Calculated properties

## a Si vacancy with N in place of C beside it near the interface of nitrided SiO2 on the polar faces of 4H-SiC, 3.2 Å into the 4H-SiC from interface 1, the Si face, (0001), of 4H-SiC against nitrided SiO2
hybrid DFT (HSE06) results
remark: one site in one model
net magnetic moment (spin only) in charge state -2: 1 μ_B
largest local magnetic moment by Hirshfeld analysis, on C, charge state -2: 0.53 μ_B